{"compound": "B substituting for Si close to the interface of SiO2 with the polar 4H-SiC surfaces", "system": "distance from interface 1 3.7 Å, within 4H-SiC, (0001) Si-face in contact with SiO2", "method": "hybrid DFT (HSE06)", "remark": "one site in one model; shallow levels aren't counted", "equilibrium charge state for EF = E_VBM of 4H-SiC [e]": 0.00, "lowest-formation-energy charge state at the 4H-SiC conduction band minimum [e]": -1}